{"compound": "CuPtScMg", "space_group": "F-43m", "method": "PET-MAD-S 1.6 (machine-learned potential)", "formation energy from the elements [eV per atom]": -0.74}